DFT results

HSE06 on r2SCAN geometries run on a-InGaZnO4, O atom (bonded to 1 In and 2 Ga; 3.12 Å from the defect) at an O vacancy holding two H (charge +2; as one H on metal and a hydroxyl; the missing O was bonded to 2 Ga and 1 Zn; nearest metals Ga at 1.8 Å, Ga at 1.9 Å, Zn at 2.5 Å, Zn at 3.9 Å and Ga at 3.9 Å) (remark: such values missed their lab check; a learned potential made the glass) finished: electric quadrupole coupling constant C_Q of the O-17 nucleus = 5.60 MHz